Calculated properties

At the PBE+D3(BJ) level, a two-dimensional (2D) nanosheet of ε-InSe (P-6m2) (1L) shows a cleaving energy of 0.31 J/m^2. According to rev-vdW-DF2, a two-dimensional (2D) nanosheet of ZnSnS2 (R3m) (layer count 3) has a cleaving energy of 0.29 J/m^2. According to PBE+D3(BJ), a two-dimensional (2D) nanosheet of Mo4STe7 (Pm) (1L) has a cleaving energy of 0.59 J/m^2. At the rev-vdW-DF2 level, a two-dimensional (2D) nanosheet of In2TeSe (C2/m) (1L) shows a cleaving energy of 0.35 J/m^2.